Computed values

compound & space group & system & method & remark & result & measured \\
\hline
LiBaAs & P4/nmm, #129 & - & PBEsol & - & bulk elastic modulus 37 GPa & - \\
Sc2In2Ga3N7 & R3m, #160 & - & HSE06 & - & theoretical band gap 1.9 eV & - \\
Mo5Ru & P4/mmm, #123 & - & r2SCAN & - & formation energy from the elements 0.1 eV atom⁻¹ & - \\
NaRbTa2S4 & P-3m1, #164 & - & r2SCAN & doubtful: two programs disagree under PBEsol & c-axis κ_lat at 300 K 3.393 W/m-K & - \\
Ca2SnTe3 & Immm, #71 & uniaxial strain ∥ [010]: +2% & HISS+SOC & - & theoretical band gap 1.6 eV & - \\
La2Hf2O7 & C2/m, #12 & - & HSE06 & - & theoretical band gap 5.7 eV & La2Hf2O7 (amorphous): optical gap 5.45 eV (film, indirect, annealed at 900 C, transmittance Tauc plot) \\
L21 NbRu2Al & - & uniaxial strain ∥ [001]: +1.6% & HSE06 & - & min. optical phonon freq. at Γ (imag. as negative) 203.4 cm^-1 & - \\
Pb5ZnS5Te & Cm, #8 & - & r2SCAN & - & average volume per atom 28 Å3/atom & - \\
KMgSb & P4/nmm, #129 & - & HSE06 & - & theoretical band gap 1.9 eV & - \\
GaAl2Sb3 & I-4m2, #119 & at 0.5 GPa & PBEsol+D3 & - & theoretical direct gap E_g,dir 0.858 eV & - \\
CaAg2Au3 & R3m, #160 & - & PET-OMAD-S (machine-learned potential) & - & formation energy from the elements -0.4 eV atom⁻¹ & - \\
Ti10CdIn & C2/m, #12 & uniaxial strain ∥ [100]: -1% & r2SCAN+rVV10 & - & average volume per atom 18 Å3/atom & - \\
TaZr4TiN6 & P4mm, #99 & - & r2SCAN+D3(BJ)-ATM & - & formation energy from the elements -1.8 eV atom⁻¹ & - \\
Ba2NbSnO6 & Fm-3m & - & BEEF-vdW & - & v_t (polycrystal) 3.179 km s⁻¹; Debye temperature from elastic wave velocities 423.1 K & - \\
KRbAl2S4 & Pm, #6 & - & evGW0@r2SCAN & - & theoretical direct gap E_g,dir 5.603 eV & - \\
Sc2InN3 & Immm, #71 & - & r2SCANh & - & theoretical direct gap E_g,dir 2.801 eV & - \\